Computed values

the rock-salt scandium nitride (110) surface in Fm-3m (11.2 Å thin film) was studied in PBE, where its surface energy equals 2.71 J/m^2.
Within PBEsol, the ε-Ag3Sn (100) surface (4.8 Å thin film) is found to have a surface energy of 0.79 J/m^2.
Within PBEsol, the (0001) surface of ilmenite-type LiTaO3 in R-3 (14.5 Å film) (remark: doubtful: it includes the strain energy of another functional's geometry) is found to have a surface energy of 0.36 J/m^2.
the orthorhombic TaNb (010) surface in Cmmm (13.9 Å thin film) was studied in SevenNet-0 (machine-learned potential), where its surface energy equals 2.35 J/m^2.
Within PBEsol, the monoclinic TiNbGeSi3 (100) surface in C2 (6.3 Å thin film) is found to have a surface energy of 2.09 J/m^2.
the L21 NbRu2Al (110) surface (4.3 Å thin film) was studied in PET-OMAD-S (machine-learned potential), where its surface energy equals 2.52 J/m^2.
the hexagonal K2Be2AsP (11-20) surface in P-6m2 (3.8 Å thin film) was studied in PBEsol, where its surface energy equals 0.56 J/m^2.
Within PET-OMat-S (machine-learned potential), the orthorhombic TaTiSi4 (110) surface in F222 (8.3 Å thin film) is found to have a surface energy of 2.32 J/m^2.